Calculated properties

Task: estimate the PBE0 result for Ti<sub>2</sub>ZrPb<sub>3</sub>O<sub>9</sub> (Pmm2).
Answer: computed minimum direct band gap 4.496 eV

Task: estimate the GGA-PBE result for a sheet of ReNbS2Te2 (+3.6% biaxial strain in its plane).
Answer: computed minimum direct band gap 1.116 eV